Pb5SnTe6 (P2/m), tellurium-site selenium (Se_Te) (site 2 of 4), 1/12 substitution
functional: PET-OMat-S (machine-learned potential)
energy of substitution: -0.25 eV

La2NiCuGe2 (P-6m2), lanthanum-site zirconium (Zr_La), 1/8 substitution
functional: SOGGA
remark: doubtful: it includes the strain energy of another functional's geometry
energy of substitution: 0.54 eV

L12 Ni3Sn, tin-site rhodium (Rh_Sn), 1/8 substitution
functional: DFT (r2SCAN)
energy of substitution: 1.54 eV

beta-HgS, mercury-site nickel (Ni_Hg), 1/16 substitution
functional: DFT (PBEsol)
energy of substitution: 0.44 eV

Hf3Zr2CN4 (C2/m), Pb substituting for Zr, 1 in 6
functional: r2SCAN+rVV10
energy of substitution: 7.14 eV

TiNb2Sb (P42/mmc), Pb substituting for Sb, 1 in 8
functional: optPBE-vdW
remark: doubtful: it includes the strain energy of another functional's geometry
energy of substitution: 1.38 eV

UFe2P2 (I4/mmm), uranium-site zirconium (Zr_U), 1/5 substitution
functional: DFT (r2SCAN)
remark: doubtful: it includes the strain energy of another functional's geometry
energy of substitution: -1.05 eV

Ta3Sn (Pm-3n), tin-site beryllium (Be_Sn), 1/8 substitution
functional: hybrid DFT (HSE06)
energy of substitution: 1.56 eV

Cu2CoTi3S8 (R-3m), Br substituting for S (next to 1 Cu and 3 Ti), 1 in 16
functional: DFT (PBEsol)
energy of substitution: 0.43 eV

HfTi4C2N3 (I4mm), hafnium-site zirconium (Zr_Hf), 1/5 substitution
functional: DFT (r2SCAN)
remark: doubtful
energy of substitution: 0.19 eV

SrSi2-type BaSi2, barium-site calcium (Ca_Ba), 1/16 substitution
functional: PET-OMat-S+D3(BJ) (machine-learned potential)
energy of substitution: 0.06 eV

D019 MoIr3, molybdenum-site yttrium (Y_Mo), 1/6 substitution
functional: hybrid DFT (HSE06)
energy of substitution: -0.68 eV

Sr3Au3Al2 (P21/m), gold-site copper (Cu_Au) (8-fold site), 1/12 substitution
functional: PET-MAD-S 1.6 (machine-learned potential)
energy of substitution: 1.57 eV

cinnabar CdTe, tellurium-site bismuth (Bi_Te), 1/12 substitution
functional: DFT (PBEsol)
energy of substitution: 1.52 eV

Ag5Cu3 (Pmm2), silver-site indium (In_Ag) (next to 7 Ag and 6 Cu), 1/20 substitution
functional: hybrid DFT (HSE06)
energy of substitution: -0.37 eV

Ba3V2O8 (R-3m), vanadium-site ruthenium (Ru_V), 1/8 substitution
functional: vdW-DF-cx
remark: doubtful: it includes the strain energy of another functional's geometry
energy of substitution: 7.59 eV